First-principles data

At the PBE0-D3(BJ) level, gaseous [Pb(OiPr)2]2 shows a shortest Pb-O bond length (center to ligand) of 2.101 Å, an upper end of the range of central Pb to ligand O distances of 2.286 Å, an IAO atomic charge at the Pb centre of 0.95 e, a Bader charge of the central Pb atom of 1.30 e and a separation of the two central atoms of 3.664 Å.